AM05 gives hcp Co [P63/mmc] (+1.6% biaxial strain in the (0001) plane) (remark: without LO-TO splitting) a maximum zone-center phonon frequency (no LO-TO splitting) of 273 cm^-1.
GFN1-xTB (tight binding) gives NbMoS2Se2 [P-6m2] (remark: doubtful: it relaxed to a cell whose proportions differ from the given one's by over 8%; without LO-TO splitting) a maximum zone-center phonon frequency (no LO-TO splitting) of 340 cm^-1.